Task: estimate the AM05 result for Pt₄Ni₄GeSi₇ in #6 (remark: doubtful: it includes the strain energy of another functional's geometry).
Answer: ΔHf -0.6 eV/atom

Q: What does PET-MAD-S 1.6+D3(BJ) (machine-learned potential) give for GaAl₄Sb₅ in #44?
A: The ΔHf is -0.2 eV/atom.

Task: estimate the SevenNet-0 (machine-learned potential) result for MgHg₂S₂Se in #156 (remark: without LO-TO splitting).
Answer: ω_max(Γ) 275 cm⁻¹

Q: What does Stillinger-Weber (force field) give for wurtzite zinc selenide in #186 (+3% biaxial strain in the (0001) plane, other dimensions held)?
A: The minimum optical phonon frequency ω_min at the Γ point (imaginary modes negative) is 79.82 cm⁻¹.